[HSE06] wurtzite InN (P6₃mc, no. 186), substitutional barium on the indium site (BaIn) (remark: a charge may not be stable; a further charge may be stable; this method missed its lab check): most positive stable charge state = 0.00 e, lower end of the stable charge-state range = -1 e
[r²SCAN+rVV10] amorphous Ta₂O₅ surface at a coverage of 4.7 OH per nm², C atom (in C6H15O3Ti; bonded to H, O and 2 C; one of 2 alike) of the adsorbed product of the step O-Ti(OiPr)3* + H2O → O-Ti(OH)(OiPr)2* + iPrOH (earlier: Ti(OiPr)4 binds at O-H and loses OiPr as iPrOH), adsorbed at an areal density of 0.79/nm² (remark: one small patch, and a learned potential made the glass; the surface is metastable, as it has a lower form; the product may have lower forms): d(C–H) = 1.10 Å, d(C–O) = 1.43 Å, d(C–C) = 1.52 Å, Δz above the uppermost heavy atom of the adsorbate-free surface = 0.8 Å
[r²SCAN] ferroelectric orthorhombic HfO₂, substitutional indium on the hafnium site (InHf), μ_tot(q = 0) = 1 μB, μ_tot(q = -1) = 0 μB (remark: the same atoms are lower as another defect; the host itself traps this carrier about as well; this method missed its lab check): (0/-) level relative to the valence band maximum = 0.03 eV, (0/-) level's depth below the conduction band minimum = 4.90 eV
[one-shot HSE06 on r²SCAN+rVV10 orbitals and geometries] isolated SnO₂(001) slab of 10 cation planes built from the α-PbO₂-like Pbcn phase, clean slab, indexed to a 4.7 × 5.7 × 5.2 Å bulk cell (remark: this method missed its lab check; the k-mesh can miss a band edge): depth of the bulk valence band maximum below the average of the two surface vacuum levels = 9.13 eV
[TASK on r²SCAN geometries] AlAs (F-43m) with Be on 6.25% of the Al sites (1.4×10²¹ cm⁻³), periodic array of neutral dopants, at the undoped r2SCAN lattice, no spin-orbit coupling (remark: not checked against measurements): Fermi level position below the valence band maximum of the undoped host at the same hole concentration with a jellium background = 0.231 eV
[RPBE//rev-vdW-DF2] reaction Pt(CH3)2(cod)* → Pt(cyclo[CH2CH2CHCHCH2CHCHCH])(CH3)2* + H* on Pt(111), cod: 1,5-cyclooctadiene (remark: this method puts whole depositions too far uphill; an adsorbate's ring lies on the surface, and has nearly left its metal): reaction energy for separately adsorbed reactants and products = -0.28 eV
[r²SCAN+rVV10] clean Mo(110), loss peak (mostly the antisymmetric deformation of CH3 bonded to three Mo) in the infrared difference spectrum (after less before, reacting groups only, field normal to the surface, 20 cm-1 line width) of the step Me* + H* → CH4 (earlier: CH4 dissociates at a bond to H), supercell cross-section 1.1 nm² (remark: not checked against measurements; the product may have lower forms): infrared (IR) absorption intensity lost per simulation cell, as for one line of the same height = 2.3 km/mol
[r²SCAN+rVV10] hydroxylated wurtzite ZnO(0001), with 5.6 bridging OH per nm², surface Zn atom (bonded to 3 O, and to O of the adsorbate; 1.3 Å below the adsorbate-free surface's top heavy atom) beside intact adsorbed CO, coverage 0.92 per nm² (remark: the slab has an unscreened polarization field; a bond of the surface opens): length of the shortest zinc–oxygen bond = 1.96 Å, maximum bond distance r_max(Zn–O) = 2.01 Å, surface–adsorbate Zn–O bond length = 2.07 Å
[rev-vdW-DF2] β-Si3N4(0001) with 6.0 NH2 and 6.0 NH per nm², band of the antisymmetric deformation of CH3 bonded to N (4 modes per cell) at the reacting site after the step N-Hf(NH2)(NMe2)2* + NH3 → N-Hf(NH2)2(NMe2)* + HNMe2 (earlier: Hf(NMe2)4 binds at N-H and loses NMe2 as HNMe2, then NH3 replaces the grafted group's NMe2 with NH2, releasing HNMe2), 1.5 nm² cell (remark: not checked against measurements; the product may have lower forms): infrared intensity per cell for polarization perpendicular to the surface = 4.7 km/mol
[RPBE//r²SCAN+rVV10] (0001) surface of fluorinated α-Al₂O₃, 15.3 F atoms/nm², ligand transfer F* + Al(C2H5)3 → C2H5* + AlF(C2H5)2, which hands C2H5 to a top Al atom (originally bonded to 3 O and 3 F), 1.37 nm^2 surface supercell (remark: not checked against measurements): E_ads before reaction (negative = bound) = 0.38 eV, energy of reaction from isolated reactants to desorbed products, with the surface in its most stable structure found = 1.25 eV
[HSE06 on r²SCAN geometries] amorphous In2O3, O atom (bonded to 4 In at 2.16 to 2.60 Å), defect-free, quenched sample 5 (remark: such values missed their lab check; a learned potential made the glass): NQCC C_Q for ¹⁷O = -2.70 MHz
[PBEsol on r²SCAN geometries] GaN (P6₃mc, no. 186), Ga PKA, wurtzite, PKA bonded to 4 N, 192-atom supercell at 0 K, recoil direction [0.91 -0.22 -0.69 -1], 48° from the direction to a bonded neighbor, impact parameter 0.9 Å with the N atom 4.5 Å ahead, single trajectory at a PKA energy of 29.7 eV (remark: not checked against measurements): stored energy of the relaxed damage = 10.70 eV
[r²SCAN] glassy Ga₂O₃, 108 O atoms, non-defective cell, melt-quench realization 8 (remark: not checked against measurements; a learned potential made the glass): average initial-state chemical shift in O 1s binding energy for the 102 sites that are 3-fold coordinated by gallium, referenced to the mean over all oxygen sites = 0.01 eV, average initial-state chemical shift in O 1s binding energy for the 5 sites that are 4-fold coordinated by gallium, referenced to the mean over all oxygen sites = 0.00 eV
[r²SCAN ΔSCF on r²SCAN+rVV10 geometries] bare InP(110), C atom (in C2H6N; bonded to 3 H and N; one of 2 alike) of reacted Sn(NMe2)4 (split into C6H18N3Sn (on In) and C2H6N (on P)), coverage 0.68 per nm² (remark: not checked against measurements; other products may be lower): ΔBE(C 1s) relative to C bound to 3 H and N in TDMASn vapor = -0.49 eV, initial-state term of the carbon 1s core-level shift (CLS), taking carbon bonded to 3 H and N in an isolated Sn[N(CH₃)₂]₄ molecule as zero = 1.25 eV, screening contribution to the C 1s binding-energy shift relative to C bonded to 3 H and N in tetrakis(dimethylamido)tin vapour = -1.74 eV
[r²SCAN on HSE06 geometries] cubic Y₂O₃ (Ia3̄, no. 206), substitutional nickel on the yttrium site (NiY), charge -1, spin 1, on the Y site with 6 O at a mean 2.28 Å, about S6 symmetry, nucleus: Y with 6 O at 2.22 to 2.36 Å, 3.97 Å from the atom with the most spin, mean of 6 alike (remark: hardly checked against measurements for such a metal; the isotropic part lacks core polarization): A_iso(⁸⁹Y) = -0.49 MHz, ⁸⁹Y uniaxial hyperfine constant (A∥ − a_iso)/2 = -0.11 MHz
[ωB97M-V/SMD//B3LYP-D4 with no outer waters] binding of I⁻ to [Ru(H₂O)₆]²⁺ in aqueous solution to form [RuI(H₂O)₅]⁺ and H₂O (remark: this method missed its lab check; the method's mean absolute error on like measurements is 9.3 log units): log₁₀ K_bind (25 °C) = 6.5, standard reaction free energy ΔG° at 25 °C = -37.3 kJ/mol
[RPBE//rev-vdW-DF2] Cl adatom on N-precovered, Si-terminated NbSi₂(101̄2) (3.9 N/nm²), cell cross-section 1.53 nm^2 (remark: the same calculation in rev-vdW-DF2 missed its lab check on clean surfaces; the surface itself rearranges; the layer rearranges into a lower form than its reference; the search may have missed a lower arrangement of the layer): binding energy to the surface (negative if bound) = -3.26 eV, ΔE_ads relative to the clean surface (positive = weaker adsorption) = -0.03 eV
[DD-PBE0 on r²SCAN geometries] additional iridium atom in an amorphous Si-rich SiN:H matrix with 13 atomic percent hydrogen, EF = E_CBM − Eg/2 (remark: not checked against measurements; the glass is a bond-switching model; no lower charge was tried): lowest-energy charge state = -1 e
[optB88-vdW//rev-vdW-DF2] the reaction Ni(CH3N(CH2)CH2CH2N(CH3)CH3)* → Ni* + CH3N(CH2)CH2CH2N(CH3)CH3* on Al-terminated Ni2Al3(10-11) (remark: this method puts whole depositions too far uphill): reaction energy for separately adsorbed reactants and products = 0.00 eV
[RPBE//r²SCAN+rVV10] otherwise clean Si(001)-2×1, reaction I* + H* → HI(g) (recombinative desorption) at neighbouring atoms of two dimers in one row (Si-I and Ge-H), 2.36 nm² cell (remark: r2SCAN+rVV10 missed its lab check on barriers; a state with two lone dangling bonds may have a lower, spin-polarized form; no saddle was found): Ea = 1.54 eV
[r²SCAN on HSE06 geometries] A-type La₂O₃, yttrium–yttrium complex (YLa–YLa), charge +1, spin 1/2, about Cs symmetry, nucleus: Y with 7 O at 2.22 to 2.89 Å, part of the defect, 2.56 Å from the atom with the most spin, mean of 2 alike: Voronoi atomic spin population ρ = -0.010 electrons
[PBEsol] TiN (Fm3̄m, no. 225), ordered alloy with Ir substituting for 1 of 8 Ti atoms, neutral Ti7IrN8 cell of symmetry Fm-3m: average lattice constant a (per host unit cell) = 4.223 Å
[rev-vdW-DF2] clean Ta(110), ordered monolayer of the phosphonic acid C4H11O3P (R-PO(OH)2 → RPO3H* + ½ H2, R = butyl), coverage 3.72 molecules nm⁻², 2 per surface cell: ⟨N_bonds⟩ (molecule–surface) = 3.5 per molecule
[binary-encounter-Bethe (BEB) theory on G0W0 levels//ωB97X-D3(BJ)] gaseous TaCl5(thf), name: pentachloro(tetrahydrofuran)tantalum (remark: not checked against measurements): total cross section for ionization by electron impact at 100 eV = 33.0 Å², total cross section for ionization by electron impact at 200 eV = 25.8 Å², total cross section for ionization by electron impact at 500 eV = 15.0 Å², total cross section for ionization by electron impact at 1000 eV = 9.02 Å²